First-principles data

hexagonal BN, pair made of an oxygen atom occupying a nitrogen lattice site and a silicon atom occupying a boron lattice site (O_N–Si_B), at the measured lattice, charge -1, spin 1/2, about C1 symmetry, nucleus: B with 3 N at 1.52 to 1.53 Å, 2.16 Å from the atom with the most spin by r2SCAN on HSE06 geometries (remark: this charge is never the stable one; in a test radical the isotropic part was over 25% off the all-electron value) => isotropic ¹¹B hyperfine coupling constant 72.5 MHz, ¹¹B anisotropic hyperfine constant b (A∥ = a + 2b) 8.93 MHz
Si, substitutional oxygen dopant (O_Si), spin-1/2 defect with net charge -1, off-site O in a vacancy-interstitial-type geometry by HSE06 (partly with r2SCAN force constants) + T-matrix (remark: not checked against measurements; leaves out scattering by the defect's spin or reorientation; from a small supercell, whose images affect the defect strongly) => lowest phonon resonance frequency (sharp or broad resonance) in the scattering phase shifts 2.9 THz
HfZrO4 (Pc), Sc on Hf's site next to interstitial H, net spin 1 μB at charge +1 and 0 μB at charge 0, in a metastable form at charge +1 by DD-r2SCAN (remark: the host itself traps this carrier about as well) => transition level ε(0/+1) measured from the VBM 0.90 eV, transition level ε(0/+1) measured down from the CBM 5.43 eV
reactant complex of the gas-phase reaction Ru(cymene) + Si(OH)3(Si(OH)3) → Ru(Si(OH)3)2(cymene), triplet; second reactant: a molecular model of an oxygen vacancy, which is an Si-Si bond; surface modeled: silica; cymene: p-cymene by ωB97X-D3(BJ) (ωB97X-V for some structures) => S − S(separated reactants) at 298 K and 1 bar -202.4 J/(mol K)
an O vacancy near the interface of Al2O3 on In0.5Ga0.5As(110), 0.3 Å into the amorphous Al2O3 from interface 1, the upper (110) face of In0.5Ga0.5As against Al2O3, at a site bonded to 2 Al + 1 Ga by TASK (remark: one site in one model; one charge is only metastable; includes a wider rearrangement of the stack; the carrier is trapped on other atoms nearby; not converged with the cell's size; the same calculation in HSE06 missed its lab check) => energy of the +1/0 transition level relative to the valence-band edge of In0.5Ga0.5As -0.21 eV
4H-SiC (P63mc), S on C's site next to a vacancy of Si, on the hexagonal site of C and the quasi-cubic site of Si, net spin 2 μB at charge 0 and 1 μB at charge -1 by DD-r2SCAN + one-dimensional multiphonon theory with HSE06 coupling (remark: the spin is unsure; from an extrapolated curve; such values missed their lab check badly, and real capture can be far faster) => σn (direct multiphonon, 300 K, q = 0) 3.7e-21 cm²
Ru at the bcc Mo Σ11 (113)[1-10] symmetric tilt boundary, solute on the Mo site 2.3 Å away from the interface plane, boundary area of 0.99 nm² per solute atom by DFT-r2SCAN (remark: this method missed its lab check) => E_seg vs. substitutional solute in bulk Mo (E_seg < 0: segregation favored) -0.71 eV
Cu(111) (clean surface), C atom (bonded to H, 2 C and Ru; one of 5 alike) of intact adsorbed RuCpEt(CO)2, coverage 1.14 × 10¹⁴ cm⁻² by r2SCAN on r2SCAN+rVV10 geometries (remark: a charge-transfer final state, so the main line may lie higher) => Bader charge on C in the core-hole state, including the charge of the hole -1.20 e, number of electrons gained by the adsorbate on core-hole formation from Bader analysis, which overestimates the charge transfer 0.81
bare Ge(100), with buckled dimers (p(2×2)), surface Ge atom (bonded to 3 Ge, and to N of the adsorbate; 0.5 Å below the adsorbate-free surface's top heavy atom; one of 2 alike) beside intact adsorbed ZrCp(NMe2)3, coverage 0.78 per nm² by HSE06 ΔSCF on r2SCAN+rVV10 geometries (remark: its lab check passed, but had no case like this; a 3p hole stands in for the 3d one) => Ge 3d5/2 binding energy (referenced to the vacuum level of the adsorbate-free surface, calibrated to one measured line) 34.28 eV, Ge 3d5/2 binding energy shift relative to the substrate peak 0.46 eV
non-crystalline In-Ga oxide of metal composition In:Ga = 2:1, O atom (bonded to 3 In and 1 Ga at 2.00 to 2.29 Å), melt-quench model no. 6, without defects by LAK on r2SCAN geometries (remark: such values missed their lab check; a learned potential made the glass) => ¹⁷O quadrupole coupling C_Q (eQV_zz/h) 0.86 MHz
amorphous In-Zn oxide (In:Zn = 5:1), O atom (bonded to 4 In; to 3 In without the defect; 3.33 Å from the defect) at an O vacancy (charge 0; the missing O was bonded to 2 In and 1 Zn; nearest metals Zn at 1.7 Å, In at 2.1 Å, In at 2.5 Å, Zn at 2.7 Å and In at 3.0 Å) by DFT-r2SCAN (remark: such values missed their lab check; a learned potential made the glass; it may ionize in a larger cell) => ¹⁷O quadrupole coupling C_Q (eQV_zz/h) -2.72 MHz, quadrupolar asymmetry 0.66
missing indium atom near the interface of In0.5Ga0.5As coherently grown on InP(001), 6.7 Å into the InP from interface 1, at a site bonded to 4 P, Fermi level at the VBM of In0.5Ga0.5As, against tetragonal In by DFT-r2SCAN (remark: one site in one model; not checked against measurements) => E^f (q = -2) 4.46 eV, E^f (q = -3) 4.74 eV
the aqueous cleavage of the Ga-O bond of Ga(OH)2(H2O)-OSn(OH)3 (a cluster model of an oxide of In, Ga, Zn or Sn, such as IGZO or ITO) by oxalic acid, 3 further explicit waters, etchant at 1 mol/L, a path on which the metal first binds the new group by LC-ωPBE-D3(BJ)/SMD//B3LYP-D4 (remark: this method missed its lab check; the metal has fewer neighbors than in many solids, so may react far more easily than its film; the metal may hold too few waters; ωB97M-V's barriers on metals are below measured ones; forms with a further bridge, which can be much lower, were left out) => free energy of activation ΔG_act (25 °C, max. rise from reactants or any prior minimum) 50.4 kJ/mol, log10 of the pseudo-first-order Eyring rate constant per bond in s⁻¹ at 25 °C and 1 mol/L etchant 4.0
gaseous Co(SiClF2)Cl by ωB97X-D3(BJ) (remark: a ground state's spin is unsure) => electric dipole moment 0.88 D
Si0.5Ge0.5(100)(2×1) with two Cl per dimer (one on each atom), etch step (*Si)GeCl3 → *SiCl + GeCl2(g) (GeCl2 leaving; once the site has reacted with 2 Cl2), at the Ge that starts bonded to Cl at 2.18, Cl at 2.18, Cl at 2.20, Cl at 2.77 and Si at 2.53 Å, whose 2.18 Å bond breaks, whose 2.53 Å bond breaks, 1.22 nm² cell by rev-vdW-DF2//r2SCAN+rVV10 (remark: r2SCAN+rVV10 missed its lab check on desorption; includes the strain of a crowded layer; may include the relief of strain in an etched pit; one random arrangement of the alloy; other bonds change too) => reaction energy E_rxn with the separated products as the final state -0.66 eV, energy required to desorb the volatile reaction product 0.14 eV
ligand-exchange pathway from Pt(CH3)2F4 + Al(CH3)3 to Pt(CH3)3F3 + Al(CH3)2F in the gas phase by r2SCAN-D4//ωB97X-D3(BJ) (remark: not checked against measurements) => enthalpy of the singlet transition state relative to the separated reactants at 298 K 13.0 kJ/mol
(111) BaF2, reaction Ba* + F* + HCl(g) → BaCl* + HF(g) at a top Ba atom (originally bonded to 7 F), A = 1.48 nm² per surface cell by RPBE//r2SCAN+rVV10 (remark: not checked against measurements) => ΔE_uptake of the ligand -0.12 eV
rhombohedral YOF, chromium atom occupying an yttrium lattice site (Cr_Y) by r2SCAN with HSE06 band edges (remark: such peaks were too low in GaN; this method missed its lab check on levels) => luminescence peak if a centre of charge +1 captures an electron radiatively 1.83 eV
galena (PbS), silver atom occupying a lead lattice site (Ag_Pb) by DD-RSH-CAM (remark: this method missed its lab check) => most positive stable charge state 0.00 e, lower limit of the stable charge states -1 e
IrSi (No. 62), free-standing wire, 1.07 nm across and running along [001],, 40-atom Ir20Si20 repeat unit, axial transport at 300 K by DFT-r2SCAN (remark: not checked against measurements) => ballistic conductance 3.13 G₀, ballistic electrical conductance divided by cross-section area 0.268 ×10¹⁵ S/m², specific ballistic conductance (G/A) divided by its bulk value 0.842, σ/σ_bulk (same constant τ) 0.460
gas-phase ion-pair formation e⁻ + InCl2(NMe2) → InCl2⁻ + NMe2⁺ (rearranged) + e⁻ by CCSD(T)//ωB97X-D3(BJ) (remark: not checked against measurements) => thermodynamic threshold (T = 0 K) 4.86 eV
intermediate in the aqueous cleavage of the Si-O bond of Si(OH)3-OPO(OH)2 (a cluster model of phosphosilicate glass) by water (helped by NH3), 3 further explicit waters, etchant at 1 mol/L, associative path; at this point: adduct by B3LYP-D4/C-PCM => length of the Si–O bond to the leaving group 1.827 Å
substitutional Cu on W sites at the WSi2(110)/TiN(111) interface (tetragonal WSi2, N-terminated TiN), 0.71 nm² of interface per solute atom, surface cell ratio 4:9, relative rotation 0.2°, residual TiN strain 1.2% / 0.4% by DFT-r2SCAN (remark: not checked against measurements; an idealized interface, with no sites tried inside the TiN; the solute relaxes over 1 Å off that site) => E_seg,min (from a substitutional site in bulk WSi2, negative if bound) -2.72 eV
bare α-Al2O3(0001), band of the antisymmetric C-H stretch of CH3 bonded to N (mixed with the antisymmetric C-H stretch of CH3 bonded to Si; the higher in wavenumber of 2 such; 2 modes per cell) at the reacting site after the step SiMe2(NMe2)2 → SiMe2(NMe2)* + NMe2*, 1.4 nm² cell by r2SCAN+rVV10 (remark: such values missed their lab check in r2SCAN+rVV10; other bonds also changed, which the equation doesn't show; the product may have lower forms) => harmonic wavenumber of the lowest mode in the band 3120 cm-1, harmonic wavenumber of the highest mode in the band 3130 cm-1